clean GaAs(001) with the β2(2×4) reconstruction, neutral B atom on Ga's site, A = 2.55 nm² per surface cell | r²SCAN+rVV10 | mean length of the B atom's bonds to the host (in the second atomic layer (a fourfold site)): 2.16 Å | mean length of the B atom's bonds to the host (in the second atomic layer (a threefold site)): 2.04 Å | mean B–host nearest-neighbor distance in the fourth atomic layer: 2.14 Å | average B–host bond length for B in the sixth atomic layer: 2.15 Å